AlMe3 adsorbed on bare Si(100), with buckled dimers (p(2×2)), coverage 0.85 per nm², reacted: split into AlC2H6 (on Si) and CH3 (on Si), 1 Al-C bond opened
functional: r2SCAN+rVV10
shortest bond from adsorbate Al to surface Si: 2.58 Å
shortest bond from adsorbate C to surface Si: 1.89 Å